EuPtTiTe5 (space group P21/m); r2SCAN; density 7.23 g/cm³; energy above competing phases 56 meV/atom; cohesive energy 3.89 eV/atom; states at Fermi level 0.44 per eV per atom
FeO (space group I-4m2); r2SCAN; density 5.13 g/cm³; cohesive energy 4.96 eV/atom [lab value: FeO (Fm-3m): cohesive energy 933 kJ/mol (internal energy at 298 K, from thermochemical data); FeO (wüstite, Fm-3m): density 5.7 g/cm³]
VMoC (space group P4/nmm); r2SCAN; density 7.63 g/cm³; energy above competing phases 132 meV/atom; cohesive energy 6.27 eV/atom; states at Fermi level 0.55 per eV per atom
Y4B3 (space group P-31m); r2SCAN; density 4.51 g/cm³; energy above competing phases 40 meV/atom; cohesive energy 5.37 eV/atom; states at Fermi level 0.48 per eV per atom
CaIn3Ge4 (space group P3); r2SCAN; density 5.60 g/cm³; energy above competing phases 48 meV/atom; cohesive energy 3.28 eV/atom; states at Fermi level 0.20 per eV per atom
ZrSnW2N6 (space group P1); r2SCAN+rVV10; density 9.28 g/cm³; energy above competing phases 175 meV/atom; cohesive energy 6.08 eV/atom
Ru15O32 (space group Fmmm); r2SCAN; density 6.67 g/cm³; energy above competing phases 8 meV/atom; cohesive energy 5.08 eV/atom; states at Fermi level 0.34 per eV per atom
Y2SbO5 (space group P-1); r2SCAN+rVV10; density 5.73 g/cm³; energy above competing phases 73 meV/atom; cohesive energy 6.29 eV/atom
Cu2Mo2S5 (space group P312); r2SCAN+rVV10; density 5.18 g/cm³; energy above competing phases 55 meV/atom; cohesive energy 4.64 eV/atom; states at Fermi level 0.10 per eV per atom
YAgTe2 (space group P3m1), ISPIN = 1; r2SCAN+rVV10; density 5.99 g/cm³; cohesive energy 4.18 eV/atom [lab value: YAgTe2 (trigonal, CuScS2 type, P3m1): density 6.6 g/cm³ (X-ray)]
HfRh2Sn2 (space group Pmmn); r2SCAN; density 10.65 g/cm³; energy above competing phases 21 meV/atom; cohesive energy 5.45 eV/atom; states at Fermi level 0.41 per eV per atom
TaPt2B (space group P-3m1); r2SCAN; density 18.19 g/cm³; states at Fermi level 0.38 per eV per atom
Mo3Fe (space group Pm-3n); r2SCAN; density 9.65 g/cm³; energy above competing phases 87 meV/atom; cohesive energy 5.30 eV/atom; states at Fermi level 0.55 per eV per atom
Fe3TcO8 (space group C2); r2SCAN; density 5.12 g/cm³; energy above competing phases 142 meV/atom; cohesive energy 5.03 eV/atom
Sr5Ru3 (space group P-3); r2SCAN; density 3.47 g/cm³; cohesive energy 3.38 eV/atom; states at Fermi level 0.83 per eV per atom
ZnGa2HfS6 (space group P-1); r2SCAN+rVV10; density 4.56 g/cm³; energy above competing phases 47 meV/atom; cohesive energy 4.41 eV/atom
VMn2 (space group P-3m1); r2SCAN; density 6.40 g/cm³; energy above competing phases 75 meV/atom; cohesive energy 3.80 eV/atom; states at Fermi level 0.67 per eV per atom
MnTcO3 (space group R-3); r2SCAN+U; density 5.89 g/cm³; energy above competing phases -12 meV/atom
Ni2CuSi2 (space group P21/m); r2SCAN; density 6.58 g/cm³; energy above competing phases 61 meV/atom; cohesive energy 4.83 eV/atom; states at Fermi level 0.28 per eV per atom
Fe3CoIr2 (space group P-3m1); r2SCAN; density 13.00 g/cm³; energy above competing phases 36 meV/atom; cohesive energy 5.67 eV/atom; states at Fermi level 0.82 per eV per atom
CuGaAs2Se2 (space group Cm); r2SCAN; density 5.13 g/cm³; energy above competing phases 128 meV/atom; cohesive energy 3.18 eV/atom
Cu2Au2TiO4 (space group R-3m); r2SCAN+U; density 9.01 g/cm³; energy above competing phases 294 meV/atom; states at Fermi level 0.44 per eV per atom
ZrWMoO7 (space group P21); r2SCAN+rVV10; density 6.81 g/cm³; energy above competing phases 30 meV/atom; cohesive energy 6.72 eV/atom; states at Fermi level 0.05 per eV per atom
CoGaAl (space group Cmmm); r2SCAN; density 6.09 g/cm³; energy above competing phases 59 meV/atom; cohesive energy 4.02 eV/atom; states at Fermi level 0.27 per eV per atom